DFT results

Crystal & Space group & Case & Method & Remark & Result \\
\hline
Ti₁₀Ge₃Si₃ & P-62m, No. 189 & neutral Ge vacancy (VGe), cell size N_atoms = 32 & r²SCAN & - & electronic DOS in a window of about ±0.4 eV centered on the Fermi energy 0.770 states/eV per atom \\
BaIr & P63/mmc & (11-20) surface, 10.5 Å film & HSE & doubtful & electronic DOS in a window of about ±0.2 eV centered on the Fermi energy 0.407 states/eV per atom \\
NdTeCl & P4/nmm, No. 129 & - & HSE & - & maximum spin magnetic moment on a single atom 2.865 Bohr magnetons \\
AuScBaSe₃ & P2₁/m, No. 11 & - & PET-MAD-S 1.6 (machine-learned potential) & - & bulk modulus K 48 GPa \\
GaZn₃ScO₆ & R3m, No. 160 & neutral O vacancy (VO) (site 1 of 6), 33-atom supercell, referenced to the pure elements & SevenNet-0 (machine-learned potential) & - & formation energy 4.62 eV \\
U2BiN2 & I4/mmm & (101) surface, 11.0 Å film & GGA-PBEsol & - & average nearest-neighbor distance 2.376 Å; slab thickness between the outermost nuclei 9.457 Å; shortest interatomic contact 2.100 Å \\
Fe5Co & P-3m1 & - & r²SCAN & - & electronic DOS in a window of about ±0.4 eV centered on the Fermi energy 1.366 states/eV per atom \\
V₅S₈ & C2/m, No. 12 & - & r²SCAN & - & a 11.36 Å; unit-cell edge length c 8.007 Å; β (conventional cell) 133.7 degrees \\
D019 SnTi₃ & P6₃/mmc, No. 194 & Pt substituting for Sn (PtSn), 1 in every 6 substituted & r²SCAN & - & a 5.829 Å; unit-cell edge length c 4.768 Å; average bond length at the dopant site (12 nearest neighbors) 2.877 Å; lattice volume change on a per-atom basis -1.639 % \\
Zr₂Ge & I4/mmm, No. 139 & (100) slab, 5.8 Å thick film & r2SCAN+rVV10 & - & work function Φ 3.56 eV \\
Pb₅SSe₂Te₂ & Immm, No. 71 & neutral Se-on-Pb antisite defect (SePb) (next to 2 S and 4 Te), cell size N_atoms = 30 & r2SCAN0 & - & computed largest energy gap near the Fermi level 1.324 eV; computed gap between the highest occupied and lowest unoccupied levels 1.324 eV \\
VOF & P4₁2₁2, No. 92 & (100) slab, 9.2 Å thick film & HSE & - & magnetic moment 0.67 μB/atom \\
InCu₆Ag & P-6m2, No. 187 & neutral Cu vacancy (VCu) (site 2 of 2), cell size N_atoms = 24 & HSE & - & electronic DOS in a window of about ±0.4 eV centered on the Fermi energy 0.220 states/eV per atom \\
Ti₆CSb₂ & Fm-3m, No. 225 & (111) slab, 9.6 Å thick film & DFT-LDA & doubtful: it includes the strain energy of another functional's geometry & E_surf 1.71 J m⁻² \\
Ti6Al2O & P-3m1 & - & GGA-PBEsol & without LO-TO splitting & highest optical phonon frequency at Γ 497 cm-1 \\
Al₄TaTi & Cmcm, No. 63 & - & MACE-MPA-0 (machine-learned potential) & - & volume per atom 15.8 A^3/atom \\
Mo2Se3Te & - & S substituting for Se (site 2 of 3) in a sheet, 1 in 18 & r²SCAN & doubtful & electron affinity 4.23 eV \\
MoTa₂Ti & Immm, No. 71 & (010) slab, 9.2 Å thick film & DFT-LDA & - & work function Φ 4.86 eV \\
LiBa2PtO6 & Fm-3m & Pd substituting for Pt, 1 in 4 & DFT-LDA & doubtful: it includes the strain energy of another functional's geometry & substitution energy E_sub 1.86 eV \\
wolframite-type ScTaO4 & P2/c & Lu substituting for Ta, 1 in 4 & r²SCAN & - & substitution energy E_sub 4.40 eV \\
Mg₁₀LaBa₃Si₆ & I4mm, No. 107 & - & GGA-PBEsol & - & formation enthalpy -0.31 eV per atom \\
AlZnV₂Ti₂C₂ & Imm2, No. 44 & - & r²SCAN & - & average distance from Ti to its 3 nearest neighbors 2.086 Å \\
NbTa₂ & I4/mmm, No. 139 & (100) slab, 8.2 Å thick film & GGA-PBEsol & - & work function Φ 3.76 eV \\
TiZnN₂ & I-42d, No. 122 & neutral Zn-on-Ti antisite defect (ZnTi), 40-atom supercell, referenced to the pure elements & AM05 & doubtful: it includes the strain energy of another functional's geometry & formation energy 6.79 eV \\